Computed values

HfP2S6 (Fdd2, orthorhombic) by TPSS => hole mass (harmonic mean over directions) 1.635 m_e
W3MoSe5Te3 (P3m1, trigonal) by rev-vdW-DF2 => formation energy -0.38 eV per atom
In4Se3S, sheet, +4% biaxial strain in its plane by GLLB-SC => calculated smallest direct gap 1.797 eV
Sr3Ti2SnO9 (P4/mmm, tetragonal), uniaxial strain ∥ [001]: -1.6% by GGA-PBEsol => lattice constant a 3.974 Å, lattice constant c 11.65 Å, density 5.608 g/cm³, mean distance to the nearest neighbour 2.107 Å, shortest distance from O to its first shell of neighbours 1.892 Å, longest distance from O to its first shell of neighbours 2.030 Å
K2Mn3HfF12 (R-3m, rhombohedral) by PBE+U => formation energy -3.31 eV per atom
Fe2P-type barium chloride by GGA-PBE => elastic constant C33 48.40 GPa, elastic constant C44 15.19 GPa
CoPd (R-3m, rhombohedral) by revPBE (remark: doubtful: it includes the strain energy of another functional's geometry) => energy relative to the P-6m2 structure 6.53 meV/atom
Nb2B (P-3m1, trigonal) by GGA-PBEsol => density of states within about 0.2 eV of the Fermi level 0.664 states/eV per atom, mean Fermi velocity 3.899 10⁵ m/s, Drude plasma energy (mean over directions) 4.708 eV, Drude plasma energy (in the basal plane) 5.151 eV, Drude plasma energy (along c) 3.666 eV, resistivity times mean free path, ρλ (mean over directions) 9.763 10⁻¹⁶ Ω m²
AgCuPtSn (F-43m, cubic) by PET-OMat-S (machine-learned potential) => formation energy -0.12 eV per atom
Ba2SrTi3O9 (Cmmm, orthorhombic), -1.5% (001) biaxial strain by GGA-PBEsol => calculated band gap 1.78 eV
β-quartz silica, +2.4% (0001) biaxial strain by PET-OMAD-S (machine-learned potential) => energy relative to the unstrained cell 6.811 meV/atom, mean in-plane stress, positive in tension 3.256 GPa
WGeSi (I4mm, tetragonal) by PET-OMat-S (machine-learned potential) => volume 14.5 Å³ per atom